First-principles data

According to HISS, an N vacancy close to the Si3N4/Al0.25Ga0.75N interface for the two polar orientations of Al0.25Ga0.75N (3.9 Å into the Al0.25Ga0.75N from interface 1, the metal face, (0001), of Al0.25Ga0.75N against Si3N4, site bonded to 4 Ga) (remark: one site in one model; the same calculation in HSE06 missed its lab check) has an effective correlation energy U (charge +2) of -0.08 eV, an effective correlation energy U (charge +1) of 2.53 eV and an effective correlation energy U (charge 0) of 0.28 eV.
According to r²SCAN, an O atom (bonded to 3 Ga; 3.09 Å from the defect) at interstitial H (charge -1; as H on metal; nearest metals Zn at 1.6 Å, Zn at 1.7 Å, Ga at 2.7 Å, Zn at 3.0 Å and Ga at 3.5 Å) in amorphous gallium zinc oxide with an atomic Ga:Zn ratio of 1:2 (remark: such values missed their lab check; a learned potential made the glass; usually not the lowest form at this charge; includes a lasting rearrangement of the glass) has a quadrupole coupling C_Q of ¹⁷O of 5.89 MHz and a field-gradient asymmetry η of 0.12.